compound  system  theory  remark  ⁷¹Ga QCC (C_Q) [MHz]  asymmetry parameter η of the electric field gradient tensor
a-In–Ga–Zn–O with cation ratio In:Ga:Zn = 2:3:1  Ga atom (neighbours O at 1.82, 1.83 and 1.83 Å; H at 1.64 Å; nearest metal Ga at 3.14 Å; 1.64 Å from the defect) at an O vacancy holding two H (charge +2; as one H on metal and a hydroxyl; the missing O was bonded to 1 In and 2 Ga; nearest metals Ga at 1.9 Å, In at 2.1 Å, Ga at 2.5 Å, In at 3.1 Å and Ga at 3.5 Å)  r²SCAN  such values missed their lab check; a learned potential made the glass; the sign means little, as η is near 1  6.9  0.99